Simulation summary

| formula | space group | system | method | remark | result |
|---|---|---|---|---|---|
| titanium dioxide (TiO2) | No. 62 | under +1.5% shear between [100] and [001] | GFN1-xTB (tight binding) | doubtful: it relaxed to a cell whose proportions differ from the given one's by over 8% | energy relative to the unstrained cell 0.164 meV/atom; shear stress 0.232 GPa |
| GaK2NaP2 | No. 72 | +1.5% [010] uniaxial strain | PBE | - | energy relative to the unstrained cell 0.454 meV/atom; uniaxial stress, positive in tension 0.430 GPa |
| F4KNaNi | No. 107 | +1% [110] uniaxial strain | PET-OMat-S+D3(BJ) (machine-learned potential) | - | energy relative to the unstrained cell 0.287 meV/atom; uniaxial stress, positive in tension 0.641 GPa |
| Al2PAs | P3m1 | +0.5% uniaxial strain along [11-20] | r²SCAN | - | energy relative to the unstrained cell 0.211 meV/atom; uniaxial stress, positive in tension 0.625 GPa |